Computed values

| Crystal | Space group | System | Functional | Remark | Result |
|---|---|---|---|---|---|
| 1T-NbS₂ | #164 | - | optPBE-vdW | - | average DOS within approximately ±0.2 eV of the Fermi level 0.638 states/eV per atom; avg. Fermi velocity v_F 4.168 10⁵ m/s; energy relative to the P63/mmc phase 18.78 meV/atom |
| LaAuSbBi | #25 | -1% axial strain in the [001] direction | r²SCAN | - | average DOS within approximately ±0.2 eV of the Fermi level 0.332 states/eV per atom; ΔE vs. the undeformed cell 0.293 meV/atom; uniaxial stress (tension positive) -0.332 GPa |
| Cr₃Co | #223 | -0.8% axial strain in the [001] direction | r²SCAN | - | average DOS within approximately ±0.2 eV of the Fermi level 0.821 states/eV per atom; spin polarisation of the electronic states near the Fermi level 6.33 %; maximum local spin moment 1.461 μ_B |
| Ru₂AgCu₅ | #156 | constrained to the Ru₂NiCu₅ lattice | r²SCAN | doubtful: the average over energy may be far from the value at the Fermi level itself, and can even change the other way | average DOS within approximately ±0.2 eV of the Fermi level 0.707 states/eV per atom |
| PbSnBi₂ | #122 | - | r²SCAN | - | average DOS within approximately ±0.2 eV of the Fermi level 0.608 states/eV per atom |
| TaW2S2Se4 | P3m1 | - | rev-vdW-DF2 | - | average DOS within approximately ±0.2 eV of the Fermi level 0.329 states/eV per atom |
| Al₅N₂P₂As | #119 | constrained to the Al₅N₂P₂Sb lattice | r²SCAN | - | average DOS within approximately ±0.2 eV of the Fermi level 0.064 states/eV per atom |
| Ti₂CrIr₂NiIn₂ | #115 | - | PBEsol | - | average DOS within approximately ±0.2 eV of the Fermi level 0.578 states/eV per atom; spin polarisation of the electronic states near the Fermi level -29.33 %; maximum local spin moment 1.747 μ_B; MCA energy (positive for easy-axis anisotropy) -0.079 meV/atom; MAE per unit volume (positive for easy-axis anisotropy) -0.844 MJ/m³; orbital moment of the most magnetic element 0.035 μ_B |
| Ta | Fd-3m | - | rMS-RPBEl | - | average DOS within approximately ±0.2 eV of the Fermi level 1.072 states/eV per atom; energy relative to the Cccm phase -1.230 meV/atom |
| Pb₂HfNbO₆ | #107 | - | HSE06 | - | average DOS within approximately ±0.2 eV of the Fermi level 0.282 states/eV per atom |
| CaScZn₂Ge₂ | #164 | - | r²SCAN | - | average DOS within approximately ±0.2 eV of the Fermi level 0.336 states/eV per atom |
| PtCu₂Al₃ | #164 | - | BEEF-vdW | - | average DOS within approximately ±0.2 eV of the Fermi level 0.235 states/eV per atom |
| Hf₂Ni₃CuAl₂ | #156 | - | MN12-SX | - | average DOS within approximately ±0.2 eV of the Fermi level 0.236 states/eV per atom |
| CrAu₈ | #139 | - | rMS-RPBEl | - | average DOS within approximately ±0.2 eV of the Fermi level 0.330 states/eV per atom; spin polarisation of the electronic states near the Fermi level -5.03 %; maximum local spin moment 3.791 μ_B |
| V2Cr2C3 | C2/m | - | AM05 | - | average DOS within approximately ±0.2 eV of the Fermi level 0.656 states/eV per atom |
| MoNbAs₃ | #12 | biaxially strained by -2.4% in the (100) plane, cell otherwise fixed | PBEsol | - | average DOS within approximately ±0.2 eV of the Fermi level 0.469 states/eV per atom; ΔE vs. the undeformed cell 19.94 meV/atom; mean in-plane stress (negative in compression) -7.900 GPa |
| In2Ga2BSb5 | R3m | - | PBEsol | - | average DOS within approximately ±0.2 eV of the Fermi level 0.097 states/eV per atom |
| Ba₂CuP₂ | #36 | under +4.5% shear between [100] and [001] | optB88-vdW | - | average DOS within approximately ±0.2 eV of the Fermi level 0.614 states/eV per atom |
| Cu4InSn2Sb | Pmm2 | - | HSE06 | - | average DOS within approximately ±0.2 eV of the Fermi level 0.269 states/eV per atom |
| Pd₆SiC₂ | #174 | - | HSE06 | - | average DOS within approximately ±0.2 eV of the Fermi level 0.206 states/eV per atom |
| TiCu₂Al | #225 | -2.4% equibiaxial strain in (111) | LDA | - | average DOS within approximately ±0.2 eV of the Fermi level 0.424 states/eV per atom; avg. Fermi velocity v_F 4.923 10⁵ m/s |
| SnReS₄ | #12 | - | r2SCAN+rVV10 | - | average DOS within approximately ±0.2 eV of the Fermi level 0.328 states/eV per atom; spin polarisation of the electronic states near the Fermi level 50.52 %; maximum local spin moment 1.800 μ_B |
| Ag₃C | #182 | constrained to the Pd₃C lattice | r²SCAN | - | average DOS within approximately ±0.2 eV of the Fermi level 0.601 states/eV per atom |
| Mg₆NiGa₂ | #189 | - | HSE06 | doubtful | average DOS within approximately ±0.2 eV of the Fermi level 0.306 states/eV per atom |